We ran transition-state theory on r²SCAN+rVV10 on the reaction Hf(NMe2)4 → C8H23HfN4* + H* (by C-H scission; Hf(NMe2)4 = tetrakis(dimethylamido)hafnium) at a full inhibitor layer of acetic acid (bound by AcOH → C2H3O2* + ½ H2; 7.6 per nm²) on bare Ru(0001) (1.57 nm² cell, gas at 10 Pa) (remark: not checked against measurements; a higher saddle may lie on the way; the inhibitors move aside, over an unknown barrier; with estimated vibrations) and found that its Arrhenius E_a of the reaction from the adsorbed state at 250 °C is 2.53 eV, its log10 of the forward prefactor in s⁻¹ at 250 °C, with the adsorbed state as the initial state is 8.6, its lg(k/s⁻¹) for the reaction starting from the adsorbed state, 250 °C is -15.7 and its log10 of the reaction probability per surface collision at 250 °C is -30.3.
We ran transition-state theory on ωB97M-V//r²SCAN+rVV10 on the reaction O-H* + Hf(NMe2)4 → O-Hf(NMe2)3* + HNMe2 (Hf(NMe2)4 = tetrakis(dimethylamido)hafnium) at a full inhibitor layer of benzotriazole (bound by benzotriazole + OH* → C6H4N3* + H2O; 2.1 per nm²) on amorphous SiO2 with 4.1 OH per nm² (1.45 nm² cell, gas at 10 Pa) (remark: not checked against measurements; one patch of a glass that a learned potential made; the slab has a lower form; with estimated vibrations) and found that its Arrhenius E_a of the reaction from the adsorbed state at 250 °C is 0.38 eV, its lg(k/s⁻¹) for the reaction starting from the adsorbed state, 250 °C is 6.9, its log10 of the back-reaction rate constant in s⁻¹ at 250 °C is -3.4, its Arrhenius activation energy for desorption of the gaseous product at 250 °C is 0.62 eV, its log10 k_des (k_des in s⁻¹) for the gaseous product at 250 °C is 10.2 and its log10 of the reaction probability per surface collision at 250 °C is -3.6.
We ran transition-state theory on r²SCAN+rVV10 on the reaction F* + aniline → NHPh* + HF on amorphous HfO2 with 6.7 F per nm² (1.19 nm² cell, gas at 10 Pa) (remark: this method missed its lab check on sticking probabilities; includes a rearrangement of the surface; one patch of a glass that a learned potential made; the slab has a lower form) and found that its Arrhenius E_a of the reaction from the adsorbed state at 250 °C is 1.99 eV, its log10 of the forward prefactor in s⁻¹ at 250 °C, with the adsorbed state as the initial state is 12.5 and its lg(k/s⁻¹) for the reaction starting from the adsorbed state, 250 °C is -6.7.
We ran transition-state theory on HSE06-D3(BJ)//r²SCAN+rVV10 on the reaction O-H* + MoO2Cl2 → O-MoO2Cl* + HCl at a full inhibitor layer of benzotriazole (bound by benzotriazole + OH* → C6H4N3* + H2O; 3.6 per nm²) on amorphous Al2O3 with 7.2 OH per nm² (1.11 nm² cell, gas at 10 Pa) (remark: not checked against measurements; one patch of a glass that a learned potential made; the slab has a lower form; with estimated vibrations) and found that its Arrhenius E_a of the reaction from the adsorbed state at 400 °C is 1.50 eV, its lg(k/s⁻¹) for the reaction starting from the adsorbed state, 400 °C is 0.1, its log10 of the back-reaction rate constant in s⁻¹ at 400 °C is 8.8, its Arrhenius activation energy for desorption of the gaseous product at 400 °C is 0.45 eV, its log10 k_des (k_des in s⁻¹) for the gaseous product at 400 °C is 12.7 and its log10 of the reaction probability per surface collision at 400 °C is -12.9.
We ran transition-state theory on rev-vdW-DF2//r²SCAN+rVV10 on the reaction HfCl4 → HfCl3* + Cl* at a full inhibitor layer of benzenethiol (bound by PhSH → C6H5* + S* + ½ H2; 2.0 per nm²), less one molecule per cell, on bare W(110) (1.48 nm² cell, gas at 10 Pa) (remark: not checked against measurements; with estimated vibrations) and found that its Arrhenius E_a of the reaction from the adsorbed state at 250 °C is 0.25 eV, its lg(k/s⁻¹) for the reaction starting from the adsorbed state, 250 °C is 10.7, its log10 of the back-reaction rate constant in s⁻¹ at 250 °C is 7.7 and its log10 of the one-way (forward) rate per site in s⁻¹ at 250 °C, with no reverse reaction is 4.1.
When the reaction [C4H9O3P]H* + Mo(NtBu)2(NMe2)2 → [C4H9O3P]Mo(NtBu)2(NMe2)* + HNMe2 (Mo(NtBu)2(NMe2)2 = bis(tert-butylimido)bis(dimethylamido)molybdenum) at a full inhibitor layer of butylphosphonic acid (bound by BuPO3H2 → PC4H10O3* + ½ H2; 5.6 per nm²), less one molecule per cell, on bare (100) face of TiN (1.78 nm² slab cell, gas phase at 10 Pa) is calculated with transition-state theory on r²SCAN+rVV10 (remark: not checked against measurements; from a constrained structure, not a true saddle; with estimated vibrations), the Arrhenius E_a of the reaction from the adsorbed state at 250 °C is 4.20 eV, the log10 of the forward prefactor in s⁻¹ at 250 °C, with the adsorbed state as the initial state is 8.6, the lg(k/s⁻¹) for the reaction starting from the adsorbed state, 250 °C is -31.9 and the log10 of the reaction probability per surface collision at 250 °C is -45.8.
When the reaction N-H* + Ru(C6H6)(chd) → N-Ru(C6H6)(chd·H)* (Ru(C6H6)(chd) = (benzene)(1,3-cyclohexadiene)ruthenium) on amorphous Si3N4 with surface densities of 4.3 NH2 and 4.3 NH per nm² (1.16 nm² slab cell, gas phase at 10 Pa) is calculated with transition-state theory on r²SCAN+rVV10 (remark: this method missed its lab check on sticking probabilities; a lower path may exist; its edge-sharing tetrahedra may be unusually reactive; one patch of a glass that a learned potential made; other bonds change too; the slab has a lower form), the Arrhenius E_a of the reaction from the adsorbed state at 250 °C is 1.73 eV, the log10 of the forward prefactor in s⁻¹ at 250 °C, with the adsorbed state as the initial state is 13.3, the lg(k/s⁻¹) for the reaction starting from the adsorbed state, 250 °C is -3.4, the log10 of the back-reaction rate constant in s⁻¹ at 250 °C is 6.5 and the log10 of the one-way (forward) rate per site in s⁻¹ at 250 °C, with no reverse reaction is -9.5.